* CuAu-type InGaAs2, molybdenum atom occupying a gallium lattice site, alloy with ordered site occupancies, energetically preferred defect structure taken separately for each charge: DD-r2SCAN (remark: not checked against measurements) relaxation volume for q = +1, EF at the VBM 4.9 Å^3, V_rel (q = +1, EF = CBM) 20.9 Å^3, strain derivative of the defect formation energy, dE_f/dε, for biaxial tension in the (001) plane, q = +1, EF at the VBM -63 meV/%, strain derivative of the defect formation energy, dE_f/dε, for uniaxial tensile stress along [100] (tetragonal cell axes), q = +1, EF at the VBM -31 meV/%
* three-coordinated Si defect (2 × Si, 1 × O neighbors) near the interface of Si(001) with SiO2, 1.2 Å into the Si from interface 1, total charge 0, reaction: Si-H + HCl → Si-Cl + H2: r²SCAN (remark: one path at one site in one model; the reactants have a lower arrangement; not checked against measurements) E(initial) w.r.t. isolated passivated site (q = 0) + gas-phase HCl 0.53 eV
* argutite (GeO2), technetium atom occupying a germanium lattice site, total magnetic moment 2 μB for q = +1 and 3 μB for q = 0: HSE06 (remark: such values missed their lab check) relaxation energy in charge state +1, from the equilibrium geometry of charge state 0 0.84 eV, SHR in charge state +1, from the geometry of charge state 0 11, effective phonon energy ħΩ in charge state +1, along the +1/0 configuration coordinate 67 meV, relaxation energy in charge state 0, from the equilibrium geometry of charge state +1 0.90 eV, SHR in charge state 0, from the geometry of charge state +1 12, effective phonon energy ħΩ in charge state 0, along the +1/0 configuration coordinate 69 meV
* amorphous oxide of In and Ga in the atomic ratio 1:5, O atom (bonded to 1 In and 2 Ga; 3.12 Å from the defect) at an O vacancy with one H 4.1 Å away (charge +1; as H on metal; the missing O was bonded to 3 Ga; the metals nearest to the vacant site are Ga at 2.2 Å, Ga at 2.6 Å, Ga at 2.9 Å, Ga at 3.1 Å and Ga at 3.1 Å): HSE06 on r2SCAN geometries (remark: such values missed their lab check; a learned potential made the glass) ¹⁷O quadrupole coupling constant (C_Q) 6.19 MHz
* wurtzite AlN, yttrium atom occupying an aluminum lattice site, charge +1, spin 1/2, about Cs symmetry, nucleus: Al with 4 N at 1.87 to 1.90 Å, 4.53 Å from the atom with the most spin, mean of 2 alike: HSE06 (remark: the isotropic part lacks core polarization) isotropic ²⁷Al HFCC 0.92 MHz, axial part b of the aluminum-27 hyperfine interaction (A∥ = A_iso + 2b) 1.82 MHz
* tetragonal rutile SnO2, molybdenum atom occupying a tin lattice site, charge 0, spin 1, about C2h symmetry, nucleus: Sn with 6 O at 2.06 to 2.09 Å, 3.72 Å from the atom with the most spin, mean of 4 alike: r2SCAN on HSE06 geometries net unpaired spin inside the atomic Voronoi polyhedron 0.006 electrons
* surface step AlH3(N(CH3)3)* → N(CH3)3* + AlH3* on Cl-precovered Mo(110) (8.0 Cl per nm²), 1.12 nm² surface supercell: optB88-vdW//rev-vdW-DF2 (remark: the same calculation in rev-vdW-DF2 missed its lab check on clean surfaces' barriers; the barrier may be too high, as the path starts above the reactants' lowest state; the layer rearranges into a higher form than its reference, and a lower one may exist; the clean surface was searched harder than the layer; only an estimate, as no saddle converged) ΔEa,app (covered − clean), with gas-phase reference states 2.54 eV
* dimerized Si0.5Ge0.5(100)-(2×1) with all dimer atoms singly capped by fluorine, etch step (*Ge)(*Si)GeF2 + HF(g) → (*Ge)GeF3 + *SiH (HF breaking the Ge-Si back bond; once the site has reacted with 1 F2), at the Ge initially bonded to F at 1.72 and 1.78 Å, Si at 2.40 Å and Ge at 2.43 Å, breaking its 2.40 Å bond, 1.22 nm² cell: HSE06-D3(BJ)//r2SCAN+rVV10 with a ωB97M-V cluster correction (remark: r2SCAN+rVV10 missed its lab check on barriers; one random arrangement of the alloy) forward barrier from the adsorbed state 2.24 eV, transition state energy ETS referenced to the free reactants 1.77 eV, ΔE‡_rev 1.98 eV
* pristine Rh(111) slab, band of the torsion of CH3 bonded to three Rh (one mode per cell) at the reacting site after the step InMe3 → InMe2* + Me*, 1.0 nm² supercell: PBEsol (remark: such values missed their lab check in r2SCAN+rVV10; the product may have lower forms) harmonic frequency 456 cm⁻¹
* (111) crystal plane of beta-phase PbF2, as a surface, ligand transfer F* + Si(CH3)4 → CH3* + SiF(CH3)3, which hands CH3 to a top Pb atom (originally bonded to 7 F), surface unit cell of 1.35 nm²: ωB97M-V//r2SCAN+rVV10 (remark: r2SCAN+rVV10 missed its lab check on barriers; a lower path may exist; a surface atom is also pulled from its site) activation energy Ea, referenced to the adsorbed state 1.87 eV, apparent activation barrier relative to the separated reactants 1.44 eV, overall barrier height with desorption, max(Ej − Ei) for state j after state i 1.87 eV
* 4H-SiC, sulfur atom occupying a carbon lattice site adjacent to interstitial carbon, 4H phase, net charge +1, total spin 1/2, h site of the C sublattice, approximate point group C1: DD-PBE0 on HSE06 geometries total spin population on the C atoms 0.79 electrons, total spin population on the S atoms 0.02 electrons, total spin population on the Si atoms 0.19 electrons
* PH3 adsorbed on Al/Cu-terminated η2-CuAl(001) (axes b < c < a): optB88-vdW//rev-vdW-DF2 (remark: the same calculation in rev-vdW-DF2 missed its lab check on binding energies) G_ads (harmonic), 10 Pa, 200 °C 0.40 eV, G_ads (harmonic), 10 Pa, 300 °C 0.61 eV, G_ads (harmonic), 10 Pa, 400 °C 0.82 eV
* single germanium vacancy near the boundary between SiO2 and (001) Si0.5Ge0.5 pseudomorphically strained to silicon, Si0.5Ge0.5 side of interface 2, d = 6.2 Å, NN = 2 Ge + 2 Si: HSE06 (remark: one site in one model; not converged with the cell's size; this method missed its lab check) -1/-2 CTL referenced to the VBM of amorphous SiO2 5.13 eV, EC − Et (-1/-2, a-SiO2) 2.35 eV
* 2H-MoTe2 in P63/mmc, No. 194, gold atom occupying a molybdenum lattice site, using elemental reference phases for the atomic chemical potentials: rev-vdW-DF2 with HSE06 band edges (remark: not checked against measurements) formation energy for EF in the middle of the band gap 3.20 eV, energetically most favorable charge state, Fermi level halfway between VBM and CBM 0.00 e
* amorphous In-Ga-Zn oxide (In:Ga:Zn = 2:1:1), O atom (of a hydroxyl; neighbours Zn at 2.08 Å (which has 4 O), In at 2.17 Å (6 O), Zn at 2.21 Å (6 O); H at 0.972 Å; 0.97 Å from the defect) at interstitial H (charge +1; as a hydroxyl; nearest metals Zn at 2.5 Å, In at 2.6 Å, Zn at 2.7 Å, Ga at 2.9 Å and Zn at 2.9 Å), 1 eV broadening, energy scale calibrated to ZnO's measured peak: r2SCAN with half a core hole (remark: not checked against measurements; a learned potential made the glass; includes a lasting rearrangement of the glass) O K-edge peak absorption cross section (single peak) 1.48 Mb
* gas-phase abstraction Cu(P(CH3)3)(acac) + O → Cu(CH3C(O)CHC(CH2)O)(P(CH3)3) + OH, acac: acetylacetonate: transition-state theory with Eckart tunneling on ωB97M-V//ωB97X-D3(BJ) (remark: not checked against measurements; overstated, as the saddle lies below the reactants; the pair may be trapped as a complex) log10 of the fraction of collisions leading to reaction at 100 °C (high-pressure limit) -0.3, log10 of the fraction of collisions leading to reaction at 200 °C (high-pressure limit) -1.0, log10 of the fraction of collisions leading to reaction at 300 °C (high-pressure limit) -1.5, log10 of the fraction of collisions leading to reaction at 400 °C (high-pressure limit) -1.9
* amorphous oxide of In and Zn in the atomic ratio 1:2, O atom (bonded to 1 In and 3 Zn; 3.19 Å from the defect) at an O vacancy holding one H (charge +1; as H on metal; the missing O was bonded to 5 Zn; nearest metals Zn at 1.9 Å, Zn at 2.0 Å, Zn at 2.1 Å, Zn at 2.4 Å and Zn at 2.5 Å): r²SCAN (remark: such values missed their lab check; a learned potential made the glass) ¹⁷O quadrupole coupling constant (C_Q) 1.46 MHz, ηQ 0.78
* OH-terminated Si(111) (one OH per top-layer Si), etch step (*Si)3Si(OH) + HF(g) + HF(g) → (*Si)2SiF(OH) + *SiH + HF(g) (HF breaking the Si-Si back bond, with a second HF as the proton's relay), 1.15 nm² supercell: RPBE//r2SCAN+rVV10 (remark: not checked against measurements) energy change on co-adsorbing the two unreacted molecules (negative means bound) -0.83 eV, reaction energy from separated reactants to separated products 0.04 eV, ΔE_rxn (separated reactants → separated products, best site found) -0.11 eV, energy of the adsorbed products relative to the separated reactants -0.16 eV
* Al7BN8 in Cm, Bi on B's site, an ordered alloy: r2SCAN with HSE06 band edges (remark: spin-orbit coupling matters here, and is left out; the host's gap may be too narrow) E(2+/+) - E_VBM 1.38 eV, E_CBM - E(2+/+) 3.70 eV, E(+/0) - E_VBM 2.00 eV, E_CBM - E(+/0) 3.09 eV, E(0/2-) - E_VBM 4.33 eV, E_CBM - E(0/2-) 0.76 eV
* IrO2 in P42/mnm, No. 136, titanium atom occupying an iridium lattice site: r²SCAN q_Bader(Ti) 2.34 e, magnetic moment on the Ti atom 0 Bohr magnetons, defect relaxation volume -0.6 Å^3, shortest Ti-O interatomic distance 1.96 Å
* freestanding (001)-oriented monoclinic Hf0.5Zr0.5O2 (P21/c) thin film with a thickness of 6 cation layers, Hf/Zr planar ordering, 2×1 surface supercell, bare, 2 Sm_Hf and 1 V_O per 53 Å² cell, dopants in the central layers: one-shot HSE06 on r2SCAN+rVV10 orbitals and geometries (remark: not checked against measurements; the k-mesh can miss a band edge; 4f levels left out) ionization energy of the face with the higher pre-doping vacuum level 8.02 eV, ionization energy of the face with the lower pre-doping vacuum level 8.13 eV, χ, face with the higher vacuum level pre-doping 3.52 eV, χ, face with the lower vacuum level pre-doping 3.63 eV, calculated band gap Eg (counting any surface states) 4.50 eV
* gaseous MnOBr, name: bromooxomanganese: binary-encounter-Bethe (BEB) theory on Hartree-Fock orbitals with an ωB97M-V threshold (remark: not checked against measurements; its ionization threshold is unsure; spin-contaminated) total electron impact ionisation cross-section at 12 eV 0.278 Å²
* sapphire (Al2O3), gallium atom occupying an aluminum lattice site adjacent to an yttrium atom occupying an aluminum lattice site, charge -1, spin 1/2, about C1 symmetry, nucleus: O with 2 Al at 1.70 to 1.78 Å and 1 Y at 2.03 Å, 2.39 Å from the atom with the most spin: HSE06 (remark: this charge is never the stable one) smallest-magnitude principal value of the ¹⁷O hyperfine tensor -63.3 MHz, principal component of A(¹⁷O) with the second-largest magnitude -63.8 MHz, ¹⁷O A-tensor eigenvalue of largest magnitude -103 MHz, core-polarisation term of the isotropic ¹⁷O HFCC 9.71 MHz
* a single Au adatom at a B step (with a triangular microfacet) of Co(0001): transition-state theory on r2SCAN+rVV10 with RPBE's prefactor (remark: this method missed its lab check on barriers) step-edge diffusion hop rate per path along the lower side of the step at 25 °C 2e+06 s⁻¹, step-edge diffusion hop rate per path along the lower side of the step at 100 °C 2.8e+07 s⁻¹, step-edge diffusion hop rate per path along the lower side of the step at 250 °C 5.8e+08 s⁻¹, step-edge diffusion hop rate per path along the lower side of the step at 400 °C 3.1e+09 s⁻¹